HgAu₂SiSSe₃ (space group No. 8) by BEEF-vdW → mh* (harmonic average over directions) 0.525 m₀, Hill-averaged shear modulus GH 6.28 GPa, Young's modulus (Voigt–Reuss–Hill average) 16.25 GPa, Poisson's ratio (Hill) 0.295, polycrystalline longitudinal sound velocity 1.790 km s⁻¹
AlAgSiS₄ (space group No. 82) by N12 → mh* (harmonic average over directions) 1.562 m₀, Hill-averaged shear modulus GH 20.50 GPa, Young's modulus (Voigt–Reuss–Hill average) 52.94 GPa, c11 63.06 GPa, c12 22.47 GPa
Cd₂BN₂Cl (space group No. 15) by r²SCAN-L → mh* (harmonic average over directions) 1.051 m₀
ordered Hg₀.₄Zn₀.₆S₀.₈Se₀.₂ (space group No. 160) by DFT (r2SCAN) → mh* (harmonic average over directions) 0.335 m₀
MgCa₇SeSTe₆ (space group No. 6) by DFT (PBEsol) → mh* (harmonic average over directions) 0.366 m₀, Hill-averaged shear modulus GH 7.40 GPa, Young's modulus (Voigt–Reuss–Hill average) 20.65 GPa, highest zone-center phonon frequency of the computed cell 276.7 cm-1, Poisson's ratio (Hill) 0.395, polycrystalline longitudinal sound velocity 3.507 km s⁻¹
ordered InP₀.₅Sb₀.₅ (space group No. 122) by DFT (r2SCAN) → mh* (harmonic average over directions) 0.080 m₀
BiVSr₃O₈ (space group No. 160) by AM05 (remark: doubtful) → mh* (harmonic average over directions) 2.956 m₀
ordered KMgAs₀.₅P₀.₅ (space group No. 11), superlattice period 2 + 2 by DFT (PBEsol) (remark: doubtful) → mh* (harmonic average over directions) 0.679 m₀
Li2SiTe3 (space group Cc) by TASK → mh* (harmonic average over directions) 0.630 m₀
Tl₂PbSe₂O₈ (space group No. 166) by DFT (r2SCAN) → mh* (harmonic average over directions) 2.481 m₀
CdNa₂I₄ (space group No. 65) by DFT (r2SCAN) (remark: doubtful) → mh* (harmonic average over directions) 1.079 m₀
K₂TeBr₄I₂ (space group No. 87) by DFT (PBEsol) → mh* (harmonic average over directions) 1.037 m₀, Hill-averaged shear modulus GH 5.31 GPa, Young's modulus (Voigt–Reuss–Hill average) 13.78 GPa, c11 16.63 GPa, c12 5.09 GPa
Li2Sr2PAs (space group P-6m2) by DFT-LDA → mh* (harmonic average over directions) 0.226 m₀, Hill-averaged shear modulus GH 39.77 GPa, Young's modulus (Voigt–Reuss–Hill average) 94.11 GPa, c11 112.6 GPa, c12 22.01 GPa
Rb₆OTe₂ (space group No. 164) by PBEsol+D4 (remark: doubtful) → mh* (harmonic average over directions) 1.223 m₀
In2Al2AsSb3 (space group Pmm2) by DFT (r2SCAN) → mh* (harmonic average over directions) 0.127 m₀
CsIBr₂ (space group No. 194) by DFT (PBEsol) → mh* (harmonic average over directions) 1.811 m₀, c11 8.38 GPa, c12 6.18 GPa, c13 5.75 GPa, c33 9.59 GPa
BiScKCsS₄ (space group No. 10) by WC → mh* (harmonic average over directions) 0.804 m₀
ScGaRb₂O₄ (space group No. 10) by DFT (PBEsol) (remark: doubtful) → mh* (harmonic average over directions) 1.179 m₀
ordered In₀.₂₅Al₀.₇₅As₀.₅Sb₀.₅ (space group No. 160) by r²SCAN+SOC → mh* (harmonic average over directions) 0.174 m₀
Mg2CdZnSeS3 (space group Pm) by DFT (r2SCAN) → mh* (harmonic average over directions) 0.538 m₀, highest zone-center phonon frequency of the computed cell 361.9 cm-1, enthalpy of mixing ΔH_mix from the Amm2 end members Mg₂CdZnSe₄ and Mg₂CdZnS₄ 7.176 meV/atom
CsKAuSb (space group P21/m) by DFT (PBEsol) → mh* (harmonic average over directions) 3.271 m₀, Hill-averaged shear modulus GH 7.72 GPa, Young's modulus (Voigt–Reuss–Hill average) 20.20 GPa, highest zone-center phonon frequency of the computed cell 180.2 cm-1, Poisson's ratio (Hill) 0.308, polycrystalline longitudinal sound velocity 2.227 km s⁻¹
Al₂CN₂O₂ (space group No. 194) by revTPSS → mh* (harmonic average over directions) 1.357 m₀
Ca2CdO3 (space group Immm) by DFT (r2SCAN) (remark: doubtful) → mh* (harmonic average over directions) 1.173 m₀
SnPbS₃ (space group No. 12) by DFT (r2SCAN) → mh* (harmonic average over directions) 0.671 m₀
CdSiS₃ (space group No. 148) by r²SCAN+D3(BJ)-ATM → mh* (harmonic average over directions) 0.657 m₀
HfGeO₄ (space group No. 31) by AM05 → mh* (harmonic average over directions) 1.837 m₀
K₂TeO₄ (space group No. 139) by SCAN+rVV10 → mh* (harmonic average over directions) 2.144 m₀
Ca₄PAsI₂ (space group No. 10) by HISS+SOC → mh* (harmonic average over directions) 0.632 m₀
Al3GaAs2Sb2 (space group C2) by DFT (r2SCAN) → mh* (harmonic average over directions) 0.229 m₀, highest zone-center phonon frequency of the computed cell 356.4 cm-1, enthalpy of mixing ΔH_mix from the I-42d end members Al₂AsSb and Ga₂AsSb 2.912 meV/atom
Al₅InAs₄P₂ (space group No. 156) by DFT (r2SCAN) → mh* (harmonic average over directions) 0.353 m₀
TaRb₃Te₂Po₂ (space group No. 42) by r²SCAN+D3(BJ)-ATM → mh* (harmonic average over directions) 0.763 m₀, highest zone-center phonon frequency of the computed cell 216.7 cm-1
ZnGdAsO (space group No. 166) by hybrid DFT (HSE06) → mh* (harmonic average over directions) 0.286 m₀, largest local magnetic moment (spin contribution) 6.859 Bohr magnetons